Calculated properties

We ran GGA-PBEsol on tetragonal La4CoTe2 (lanthanum cobalt telluride) (space group I4/mmm) (remark: without LO-TO splitting) and found that its highest-frequency Γ mode without LO–TO splitting is 160 cm^-1.
When orthorhombic GdCuO3 (gadolinium copper oxide) (space group Pnma) is calculated with MACE-MPA-0 (machine-learned potential) (remark: without LO-TO splitting), the highest-frequency Γ mode without LO–TO splitting is 579 cm^-1.
When Hf3S3Se2Te (space group R3) is calculated with rVV10 (remark: without LO-TO splitting), the highest-frequency Γ mode without LO–TO splitting is 282 cm^-1.
When orthorhombic VGaO3 (vanadium gallium oxide) (space group Cmcm) is calculated with GGA-PBEsol (remark: not the ground state; without LO-TO splitting), the highest-frequency Γ mode without LO–TO splitting is 691 cm^-1.